Computed values

## gaseous HfF4(PMe3), name: tetrafluoro(trimethylphosphine)hafnium
binary-encounter-Bethe (BEB) theory on G0W0 levels//ωB97X-D3(BJ) results
remark: not checked against measurements
electron-impact ionization rate coefficient (Maxwellian electrons, kT = 2 eV): 2e-16 m³/s
electron-impact ionization rate coefficient (Maxwellian electrons, kT = 3 eV): 2.2e-15 m³/s
electron-impact ionization rate coefficient (Maxwellian electrons, kT = 5 eV): 1.8e-14 m³/s
electron-impact ionization rate coefficient (Maxwellian electrons, kT = 10 eV): 1.2e-13 m³/s

## (2×1)-reconstructed Si(100) surface with each dimer atom capped by a single H, etch step (*O)(*Si)(*SiH)SiH + HCl(g) → (*O)(*SiH)SiHCl + *SiH (HCl breaking the Si-Si back bond; O inserted in one of its back bonds), 1.18 nm² slab model
transition-state theory on r²SCAN+rVV10 results
remark: this method missed its lab check on barriers
log10 of the rate constant of crossing the barrier in s⁻¹ (from the adsorbed state, 25 °C): -14.4
log10 of the rate constant of crossing the barrier in s⁻¹ (from the adsorbed state, 250 °C): -3.0
log10 of the rate constant of crossing the barrier in s⁻¹ (from the adsorbed state, 600 °C): 3.1

## OH-terminated α-Al2O3(0001) with 15.3 bridging OH nm⁻², band of the bend of OH bonded to two Al (the highest in wavenumber of 3 such; one mode per cell) at the reacting site after the step O-H* + O-Hf(OH)3* → (O)2Hf(OH)2* + H2O (earlier: HfCl4 binds at O-H and loses Cl as HCl, then H2O replaces the grafted group's Cl with OH, releasing HCl (three times)), A_cell = 1.4 nm²
PBEsol results
remark: not checked against measurements; the product may have lower forms; rough, from few k-points
infrared intensity (per cell, summed over both in-plane directions): 71 km/mol

## amorphous oxide of Ga and Zn in the atomic ratio 1:1, O atom (bonded to 2 Ga and 1 Zn; 2.01 Å from the defect) at interstitial H (charge +1; as a hydroxyl; nearest metals Zn at 2.4 Å, Zn at 2.5 Å, Zn at 2.5 Å, Ga at 3.0 Å and Zn at 3.0 Å)
r2SCAN results
remark: not checked against measurements; a learned potential made the glass; without the cell's charged background, about 0.2 eV higher per unit of positive charge; with the core hole its sign may differ
initial-state O 1s binding-energy shift (relative to its element's mean in the defect-free film): -0.44 eV
initial-state O 1s binding-energy shift (relative to the same atom without the defect): 0.36 eV

## β-Ga2O3 (space group C2/m) doped with 6.3×10²⁰ cm⁻³ Nb substituting for 1.67% of the Ga, ordered array of neutral impurities, 6 nearest-neighbor O, pure host's r2SCAN lattice, local symmetry Cs, spin-orbit coupling neglected
LAK on r²SCAN geometries results
remark: not checked against measurements; dopant states pin the Fermi level, so the carrier count is an estimate
dopant scattering potential for electrons (rms matrix element times cell volume, between states 0.56 Å⁻¹ apart and 0.92 eV from the band edge): 14 eV Å³

## amorphous indium gallium zinc oxide with an atomic ratio of In:Ga:Zn = 1:2:1, O atom (bonded to 2 Ga and 1 Zn; 3.58 Å from the defect) at interstitial H (charge +1; as a hydroxyl; nearest metals Zn at 2.3 Å, In at 2.4 Å, Ga at 2.6 Å, In at 2.6 Å and Ga at 2.8 Å)
HSE06 on r²SCAN geometries results
remark: such values missed their lab check; a learned potential made the glass
quadrupole coupling C_Q of ¹⁷O: 6.04 MHz

## wurtzite AlN (P63mc), Mg on Al's site next to Zn on Al's site, charge +1, spin 3/2, about C1 symmetry, nucleus: Al with 4 N at 1.87 to 1.91 Å, 1.91 Å from the atom with the most spin
r²SCAN on HSE06 geometries results
remark: the ground state is unsure; the isotropic part lacks core polarization
isotropic ²⁷Al hyperfine coupling a: -6.73 MHz
axial ²⁷Al hyperfine coupling b (A∥ = a + 2b): 0.34 MHz

## one N2 molecule on free-standing graphene with a six-atom pore (one ring), chemisorbed
r²SCAN+rVV10 results
remark: one such state, which may not be the lowest
largest displacement of an atom of the sheet: 0.11 Å
net spin moment: 0.00 μB
size of the largest atomic moment that opposes the main one (in its PAW sphere): 0.59 μB
size of the largest atomic moment (in its PAW sphere): 0.59 μB

## B/P co-doped amorphous silica (3 B and 2 P per 14 Si, Si28B6P4O75 supercell), reaction P-O + HCl → P-Cl + H-O of one molecule with one P-O bond, at a representative 1.56 Å P–O bond, attacked P coordinated by 4 O, leaving O by 1 P and 1 Si, P–O–Si angle 147°
PBE0-D3(BJ) on r²SCAN+rVV10 geometries results
remark: not checked against measurements; the glass is a bond-switching model
energy of the molecule beside the bond before it reacts (relative to the free gas and the empty glass): 0.08 eV

## oxygen vacancy near the Al2SiO5/GaN(0001) interface, 3.3 Angstrom into the amorphous Al2SiO5 layer from interface 1, the Ga-face (0001) GaN/Al2SiO5 interface, site bonded to 2 Al, 1 Si
HSE06 results
remark: one site in one model; includes a wider rearrangement of the stack; not converged with the cell's size; a lower structure may be missing; this method missed its lab check
transition level above valence band of GaN (+2/0): 3.08 eV
transition level below conduction band of GaN (+2/0): 0.13 eV
transition level above valence band of amorphous Al2SiO5 (+2/0): 3.91 eV
transition level below conduction band of amorphous Al2SiO5 (+2/0): 1.80 eV

## bare Ge(100) in the p(2×2) buckled-dimer reconstruction, surface Ge atom (bonded to 3 Ge, and to Ta of the adsorbate; 0.2 Å below the adsorbate-free surface's top heavy atom) beside reacted Ta(NMe2)5 (split into C8H24N4Ta (on Ge) and C2H6N (on Ge)), surface coverage 0.78 nm⁻²
r²SCAN ΔSCF on r²SCAN+rVV10 geometries results
remark: its lab check passed, but had no case like this; a 3p hole stands in for the 3d one; other products may be lower
core-level Ge 3d5/2 binding energy (from the vacuum level of the adsorbate-free surface, calibrated to one measured line): 33.60 eV
core-level Ge 3d5/2 binding-energy shift (relative to the substrate's own line): -0.20 eV
initial-state part of the Ge 3d5/2 shift (relative to the substrate's own line): -0.22 eV
final-state (screening) part of the Ge 3d5/2 shift (relative to the substrate's own line): 0.02 eV

## reconstructed NH2- and NH-terminated amorphous Si3N4 surface with 6.9 HF/nm² added, recoil ejection of SiF2(NH2)(NH3) from the surface, kick along the outward normal to the group fragment of 1 Si, 2 F, 2 N and 5 H as a whole, which has 1 Si-N bond to the surface and whose Si lies 1.24 Å below the highest atom, 1.16 nm² cell at 0 K, one trajectory after a recoil of 7.98 eV, the departing fragment being the kicked atoms with any ligands that hung on them, less any that have broken away
r²SCAN molecular dynamics results
remark: may be off, as the trajectory didn't conserve energy well; a learned potential made the glass
greatest force pulling the departing fragment back: 4.34 eV/Å
rise of the departing fragment at the greatest force: 0.66 Å